Calculated properties

- BaMg5Au2 (space group Immm), (100) surface: r²SCAN work function 3.29 eV